{"formula": "ScGa2AlO6", "sg": "No. 146", "xc": "PBE", "energy of mixing from Sc3AlO6 and Ga3AlO6 in the R3 structure [meV/atom]": 12.58, "hole mass (harmonic mean over directions) [m_e]": 2.173}
{"formula": "TaAl4", "sg": "No. 12", "xc": "PBEsol", "density of states within about 0.4 eV of the Fermi level [states/eV per atom]": 0.507}
{"formula": "sodium thallide", "sg": "No. 227", "case": "(001)-oriented surface, d_slab = 5.8 Å", "xc": "r²SCAN+SOC", "work function [eV]": 2.8}
{"formula": "SnSi3Ge4", "sg": "No. 8", "case": "point defect C_Ge (site 3 of 4), 6.25% C substitution", "xc": "PBE", "lattice constant a [Å]": 14.88, "lattice constant b [Å]": 3.983, "lattice constant c [Å]": 6.940, "mean distance from the doped site to its 4 nearest neighbours [Å]": 2.110, "change in volume per atom [%]": -4.026}